Task: estimate the r²SCAN+U result for Sr2NiNbO6 (I4/m).
Answer: minimum Ni–O interatomic distance 1.91 Å, minimum Nb–O interatomic distance 1.97 Å and minimum Sr–O interatomic distance 2.64 Å

Task: estimate the r²SCAN result for CrThN$_2$ (P4/mmm, tetragonal).
Answer: minimum Cr–N interatomic distance 1.97 Å and minimum Th–N interatomic distance 2.60 Å

Q: What does r²SCAN give for ZrMnB$_4$ (Pbam, orthorhombic)?
A: The minimum B–B interatomic distance is 1.71 Å, the minimum Mn–B interatomic distance is 2.19 Å and the minimum Zr–B interatomic distance is 2.50 Å.

Q: What does r²SCAN+rVV10 give for CsKCaBr$_4$ (I4mm, tetragonal)?
A: The minimum Ca–Br interatomic distance is 2.79 Å, the minimum K–Br interatomic distance is 3.32 Å and the minimum Cs–Br interatomic distance is 3.41 Å.

Task: estimate the r²SCAN result for Sc3InSe (P21/m).
Answer: minimum Sc–Se interatomic distance 2.76 Å and minimum Sc–In interatomic distance 2.98 Å

Q: What does r²SCAN+rVV10 give for K2MgSiSe4 (I-42m)?
A: The minimum Si–Se interatomic distance is 2.30 Å, the minimum Mg–Se interatomic distance is 2.60 Å and the minimum K–K interatomic distance is 3.28 Å.

Q: What does r²SCAN+rVV10 give for Ba$_6$P$_2$NBr$_3$ (C2/m, monoclinic)?
A: The minimum Ba–N interatomic distance is 2.84 Å, the minimum Ba–P interatomic distance is 3.14 Å and the minimum Ba–Br interatomic distance is 3.40 Å.

Task: estimate the r²SCAN result for Ti$_{11}$Rh$_4$Pd$_9$ (Cmmm, orthorhombic).
Answer: minimum Ti–Rh interatomic distance 2.56 Å, minimum Ti–Pd interatomic distance 2.58 Å, minimum Rh–Pd interatomic distance 2.77 Å and minimum Ti–Ti interatomic distance 2.80 Å

Q: What does r²SCAN+U give for RbLiPuCl6 (P-31c)?
A: The minimum Li–Cl interatomic distance is 2.59 Å, the minimum Pu–Cl interatomic distance is 2.61 Å and the minimum Rb–Cl interatomic distance is 3.30 Å.

Q: What does r²SCAN give for ScPaGe$_2$O$_8$ (I-4m2, tetragonal)?
A: The minimum Ge–O interatomic distance is 1.74 Å, the minimum Sc–O interatomic distance is 2.16 Å and the minimum Pa–O interatomic distance is 2.19 Å.

Q: What does r²SCAN+rVV10 give for KCePuS$_4$ (Imma, orthorhombic)?
A: The minimum Pu–S interatomic distance is 2.74 Å, the minimum Ce–S interatomic distance is 2.80 Å and the minimum K–S interatomic distance is 2.97 Å.

Q: What does r²SCAN give for SrIr$_2$Ga$_3$ (Cmcm, orthorhombic)?
A: The minimum Ir–Ga interatomic distance is 2.48 Å and the minimum Sr–Ga interatomic distance is 3.16 Å.

Q: What does r²SCAN+rVV10 give for Y$_2$SnAs (R-3m, rhombohedral)?
A: The minimum Y–As interatomic distance is 2.86 Å and the minimum Y–Sn interatomic distance is 3.16 Å.

Q: What does r²SCAN+rVV10 give for Cs$_3$LiSc$_2$Cl$_9$ (P-3m1, trigonal)?
A: The minimum Sc–Cl interatomic distance is 2.49 Å, the minimum Li–Cl interatomic distance is 2.59 Å and the minimum Cs–Cl interatomic distance is 3.58 Å.

Q: What does r²SCAN give for Ca$_3$Mg$_4$In$_4$ (Immm, orthorhombic)?
A: The minimum Mg–In interatomic distance is 2.91 Å and the minimum Ca–In interatomic distance is 3.38 Å.

Task: estimate the r²SCAN+U result for FeAsO4 (I-4).
Answer: minimum As–O interatomic distance 1.68 Å and minimum Fe–O interatomic distance 1.87 Å

Q: What does r²SCAN give for NbZnGaAl (I-4m2, tetragonal)?
A: The minimum Nb–Ga interatomic distance is 2.65 Å and the minimum Zn–Al interatomic distance is 2.65 Å.

Q: What does r²SCAN+rVV10 give for Cs$_3$Pb$_2$PaS$_6$ (C2/m, monoclinic)?
A: The minimum Pa–S interatomic distance is 2.67 Å, the minimum Pb–S interatomic distance is 2.97 Å and the minimum Cs–S interatomic distance is 3.41 Å.

Q: What does r²SCAN give for Nb3CS3 (P21/m)?
A: The minimum Nb–C interatomic distance is 2.20 Å and the minimum Nb–S interatomic distance is 2.43 Å.

Q: What does r²SCAN+U give for NaBa4Mn2O9 (P321)?
A: The minimum Mn–O interatomic distance is 1.81 Å, the minimum Na–O interatomic distance is 2.36 Å and the minimum Ba–O interatomic distance is 2.66 Å.

Q: What does r²SCAN+rVV10 give for Na$_2$PbPuSe$_4$ (P2/m, monoclinic)?
A: The minimum Pu–Se interatomic distance is 2.80 Å, the minimum Na–Se interatomic distance is 2.95 Å and the minimum Pb–Se interatomic distance is 3.02 Å.

Q: What does r²SCAN+rVV10 give for RbHg2AlSe4 (I222)?
A: The minimum Al–Se interatomic distance is 2.40 Å, the minimum Hg–Se interatomic distance is 2.49 Å and the minimum Rb–Se interatomic distance is 3.53 Å.

Q: What does r²SCAN+rVV10 give for CuPS$_4$ (C2/c, monoclinic)?
A: The minimum P–S interatomic distance is 2.04 Å and the minimum Cu–S interatomic distance is 2.21 Å.

Task: estimate the r²SCAN result for FePt$_5$ (Amm2, orthorhombic).
Answer: minimum Fe–Pt interatomic distance 2.64 Å and minimum Pt–Pt interatomic distance 2.73 Å

Task: estimate the r²SCAN+rVV10 result for La$_8$Sb$_4$AsSe$_3$ (R-3m, rhombohedral).
Answer: minimum La–As interatomic distance 3.09 Å, minimum La–Se interatomic distance 3.13 Å and minimum La–Sb interatomic distance 3.19 Å

Task: estimate the r²SCAN result for Nd$_3$Cu$_4$Ge$_4$ (Immm, orthorhombic).
Answer: minimum Cu–Cu interatomic distance 2.47 Å, minimum Cu–Ge interatomic distance 2.51 Å and minimum Nd–Ge interatomic distance 3.01 Å

Task: estimate the r²SCAN result for Mg$_8$RhGa$_2$ (C2/m, monoclinic).
Answer: minimum Mg–Rh interatomic distance 2.65 Å and minimum Mg–Ga interatomic distance 2.79 Å

Q: What does r²SCAN give for Fe$_2$SiP (Pmc2$_1$, orthorhombic)?
A: The minimum Fe–P interatomic distance is 2.22 Å and the minimum Fe–Si interatomic distance is 2.30 Å.

Q: What does r²SCAN+rVV10 give for C$_{10}$H$_{14}$ (P2$_1$/c, monoclinic)?
A: The minimum C–H interatomic distance is 1.09 Å and the minimum C–C interatomic distance is 1.31 Å.

Q: What does r²SCAN give for Heusler LiAg$_2$Sn?
A: The minimum Ag–Sn interatomic distance is 2.87 Å and the minimum Li–Ag interatomic distance is 2.87 Å.

Q: What does r²SCAN+U give for BaCuIrO5 (C2/c, #15)?
A: The minimum Cu–O interatomic distance is 1.88 Å, the minimum Ir–O interatomic distance is 1.91 Å and the minimum Ba–O interatomic distance is 2.63 Å.

Task: estimate the r²SCAN+U+rVV10 result for Cs$_2$InTiCl$_6$ (Immm, orthorhombic).
Answer: minimum Ti–Cl interatomic distance 2.43 Å, minimum In–Cl interatomic distance 2.95 Å and minimum Cs–Cl interatomic distance 3.80 Å